DFT results

Compound, Space group, System, Functional, Remark, Result
Ti4C, R-3m, "(10-11) surface, 7.7 Å film", hybrid DFT (HSE06), -, calculated band gap E_g 0.00 eV
Ta4Ir4Al7Pb, C2/m, far pair, r2SCAN+SOC, -, average DOS within approximately ±0.4 eV of the Fermi level 0.324 states/eV per atom
(100)-oriented ordered In0.6Ga0.4Te0.6Se0.4 surface, #139, 6.2 Å film, hybrid DFT (HSE06), -, work function 4.58 eV
Ti3AlO, Cmcm, -, DFT (r2SCAN), -, average DOS within approximately ±0.2 eV of the Fermi level 0.568 states/eV per atom
Hf2TiSnS6Se2, #8, -, r2SCAN+D3(BJ), -, ΔE_f -1.36 eV atom⁻¹
Ca4CuGa, #97, "neutral O interstitial, 24-atom cell, from the pure elements", DFT (LDA), doubtful: it includes the strain energy of another functional's geometry, defect formation energy -5.75 eV
(001)-oriented Rh2Ni surface, #59, 15.5 Å film, hybrid DFT (HSE06), -, calculated band gap E_g 0.00 eV
Ni5Cu3Au, #44, -, EAM (force field), -, bulk modulus 138 GPa
In2Al5P3Sb4, #8, "neutral Al on the P site (next to 1 Al and 3 In), 42-atom cell", hybrid DFT (HSE06), "doubtful: the moment doesn't fit the electron count, so bands are partly filled on this k-mesh", calculated E_LUMO − E_HOMO 0.000 eV; total spin moment m_s of the cell 1 μ_B; largest atomic spin magnetic moment 0.082 μ_B
(001)-oriented WPd4 surface, #87, 7.6 Å film, DFT (r2SCAN), -, surface energy 2.26 J m-2
(100)-oriented LaSb2 surface, #129, 4.5 Å film, DFT (LDA), doubtful, work function 3.96 eV
KTlInTiCl6, R3, -, DFT (PBEsol), -, average DOS within approximately ±0.4 eV of the Fermi level 0.408 states/eV per atom; spin polarisation in the vicinity of the Fermi level 97.39 %; VRH shear modulus G 4.08 GPa; Hill-averaged Young's modulus 11.31 GPa; max. Γ phonon freq. (computed cell) 274.6 cm^-1; largest atomic spin magnetic moment 0.827 μ_B
Ir3Rh3Pt2Al8, #42, -, MS-PBEl, doubtful: it includes the strain energy of another functional's geometry, ΔE_f -1.06 eV atom⁻¹
ordered Sr0.5Ca0.5PdAg, #44, -, hybrid DFT (HSE06), -, average DOS within approximately ±0.4 eV of the Fermi level 0.270 states/eV per atom; VRH shear modulus G 26.66 GPa; Hill-averaged Young's modulus 70.58 GPa; alloy formation enthalpy from the Imma parent compounds CaPdAg and SrPdAg 2.251 meV/atom; ν_H 0.324; longitudinal sound velocity v_l (polycrystalline) 3.776 km s⁻¹
Ca2Zn3, #71, "Al-for-Zn substitution (site 1 of 2), 4.76% Al", DFT (r2SCAN), -, cell parameter a 4.443 Å; unit cell dimension b 5.357 Å; lattice parameter c 9.443 Å; mean dopant–neighbour distance over the 4 closest atoms 2.633 Å; change in average atomic volume 0.291 %
(110)-oriented YTaO4 surface, #109, 4.9 Å film, DFT (PBEsol), -, ionisation energy 7.64 eV